In4GaP3Sb2 [No. 44] was studied in HSE, where its theoretical VBM–CBM gap equals 0.44 eV.